{"compound": "GaN:Ti (P63mc, [Ti] = 2.7×10²¹ cm⁻³, 6.25% of Ga sites)", "system": "q = 0 dopants in a periodic supercell, undoped-host r2SCAN lattice parameters, site symmetry Cs, scalar-relativistic", "method": "DFT (r2SCAN)", "remark": "not checked against measurements; another form is close in energy, and other methods may prefer it; dopant states pin the Fermi level, so the carrier count is an estimate", "mean energy of the second-lowest minority-spin Ti d level in the conduction band (above the valence band edge) [eV]": 4.77, "bottom of the second-lowest minority-spin Ti d level in the conduction band (above the valence band edge) [eV]": 3.96, "top of the second-lowest minority-spin Ti d level in the conduction band (above the valence band edge) [eV]": 6.44, "filling of the second-lowest minority-spin Ti d level in the conduction band [%]": 0.0, "share on Ti of the second-lowest minority-spin Ti d level in the conduction band [%]": 58}
{"compound": "α-Ga2O3:Ti (R-3c) with Ti_Ga on 3.12% of Ga sites, 1.3×10²¹ cm⁻³", "system": "periodic array of neutral dopants, undoped r2SCAN lattice, site symmetry 1, no SOC", "method": "TASK on r2SCAN geometries", "remark": "not checked against measurements; another form is close in energy, and other methods may prefer it", "mean energy of the second-lowest minority-spin Ti d level in the conduction band (above the valence band edge) [eV]": 7.16, "bottom of the second-lowest minority-spin Ti d level in the conduction band (above the valence band edge) [eV]": 7.09, "top of the second-lowest minority-spin Ti d level in the conduction band (above the valence band edge) [eV]": 7.20, "filling of the second-lowest minority-spin Ti d level in the conduction band [%]": 0.0, "share on Ti of the second-lowest minority-spin Ti d level in the conduction band [%]": 76}